Task: estimate the r²SCAN result for CdSnHg2Se4 [Pmn21].
Answer: electron effective mass 0.40 electron masses

Q: What does LDA give for a (100)-oriented surface of Sr5O4 [I4/m] (8.2 Å thick) (remark: doubtful: it includes the strain energy of another functional's geometry)?
A: The surface energy is 0.70 J/m².

Q: What does r2SCAN+D3(BJ)+SOC give for Hg incorporated on the Cd sublattice (site 2 of 2) in ordered Cd0.75Zn0.25S [P-4m2] (1-in-12 replacement)?
A: The substitution energy is 1.13 eV.

Q: What does HSE give for Sr substituting for La in a sheet of LaTlI (1 in 8) (remark: doubtful)?
A: The work function is 4.42 eV.